crystal & symmetry & functional & calculated difference between the lowest direct gap and the fundamental band gap in mBJ [eV] \\
\hline
Cd2P2O7 & P-1 & mBJ & 0.31 \\
CuGeSiP3 & Cm & mBJ & 0.05 \\
Mg3FeO4 & C2/m & mBJ & 0.00 \\
Cu2HgSnTe4 & I-42m & mBJ & 0.08 \\